When an ultrathin sheet of GaAsP2 (uniaxial strain εxx = +0.75%, x ∥ shortest lattice vector) is calculated with HSE06@PBE (remark: doubtful), the electron affinity is 4.97 eV.
When FeMoPBi [P3m1] (under +3.38% shear between [0001] and [1-100]) is calculated with PBE, the net magnetic moment is 0.31 μB per atom.
We ran SevenNet-0 (machine-learned potential) on InGaNSb [P3m1] (remark: doubtful: it relaxed to a cell whose proportions differ from the given one's by over 8%) and found that its elastic constant C11 is 44.22 GPa, its elastic constant C12 is 33.33 GPa, its elastic constant C13 is 45.26 GPa, its elastic constant C33 is 80.80 GPa and its elastic constant C44 is -7.73 GPa.
We ran PBE+D3 on GeSiO4 [Pmn21] (under +4.5% shear between [001] and [100]) and found that its calculated band gap is 2.77 eV.
We ran rigid-ion Morse (force field) on MgZnSiO4 [Imma] (+1.2% uniaxial strain along [001]) and found that its volume is 9.6 Å³ per atom.
We ran SevenNet-l3i5 (machine-learned potential) on Cu2HgSnSe4 [I-4] and found that its formation energy is -0.28 eV per atom.
When Sr2IrNiO6 [I4/m] (at p = 8 GPa) is calculated with PBE, the calculated band gap is 0.00 eV.
We ran HSE06@PBE on LiGeNO [Pca21] (on the lattice of LiSiNO) and found that its calculated band gap is 5.42 eV.
When Ta2NbRu3 [P4/mmm] (under +0.75% shear between [100] and [001]) is calculated with PBEsol, the density of states within about 0.2 eV of the Fermi level is 0.758 states/eV per atom, the energy relative to the unstrained cell is 0.222 meV/atom and the shear stress is 0.599 GPa.
We ran PBE on SiGe [R-3m] (uniaxial [11-20] strain of +2%) and found that its lowest optical phonon at the zone centre (negative if imaginary) is 75.62 cm⁻¹.
When sphalerite-type CdSe is calculated with PBE, the density is 5.375 g/cm³, the mean distance to the nearest neighbour is 2.678 Å, the lattice constant a is 6.184 Å and the mean distance from the Se site to its 4 nearest neighbours is 2.678 Å. Measurements on CdSe (F-43m) find a density of 5.66 g/cm³ (zinc blende) and a = 6.05 Å (sphalerite, 298 K).
We ran PBE on LaIn3 [Pm-3m] and found that its volume is 27.8 Å³ per atom.
When Sr2ZrRuO6 [C2/m] (uniaxial [100] strain of +1.5%) is calculated with revTPSS, the net magnetic moment is 0.20 μB per atom.
When Li2SrNb2S7 [I4/mmm] is calculated with MACE-MPA-0 (machine-learned potential), the volume is 20.4 Å³ per atom.
When In2PbP2 [Cmcm] (uniaxial [100] strain of +0.8%) is calculated with PET-OMat-S (machine-learned potential), the energy relative to the unstrained cell is 0.405 meV/atom and the uniaxial stress, positive in tension is 0.621 GPa.
We ran PBEsol+D3(BJ) on stannite CuZn2GaSe4 [I-42m] and found that its volume is 21.4 Å³ per atom.